Cr₂RhIr (Pmm2, No. 25) was studied in r2SCAN, where its bulk modulus B0 equals 203 GPa.
Sc₅Mg₃ (P4/mmm, No. 123) was studied in r2SCAN, where its bulk modulus B0 equals 52 GPa.
Within r2SCAN, NdTmS₃ (P2₁/m, No. 11) is found to have a bulk modulus B0 of 84 GPa.
Cu₂MgSiTe₄ (I4̄2m, No. 121) was studied in r2SCAN+rVV10, where its bulk modulus B0 equals 55 GPa.
Within r2SCAN, Zn₂AlCr₃S₈ (R3̄m, No. 166) is found to have a bulk modulus B0 of 95 GPa.
Within r2SCAN, Ti₅VCo₆ (Immm, No. 71) is found to have a bulk modulus B0 of 167 GPa.
Within r2SCAN+U, Ca₂MnO₃(PO₄) (Cm, No. 8) is found to have a bulk modulus B0 of 74 GPa.
Within r2SCAN, La₂PdIn (P4/mmm, No. 123) is found to have a bulk modulus B0 of 59 GPa.
Within r2SCAN+rVV10, C₈H₁₂N₂NiO₄S (Pmc2₁, No. 26) is found to have a bulk modulus B0 of 42 GPa.
Within r2SCAN, Ti₅Si (P6̄2m, No. 189) is found to have a bulk modulus B0 of 130 GPa.
Within r2SCAN, Sc₄Mg₃Pt (P4/mmm, No. 123) is found to have a bulk modulus B0 of 62 GPa.
Within r2SCAN, CaNiAl₄ (Pmma, No. 51) is found to have a bulk modulus B0 of 79 GPa.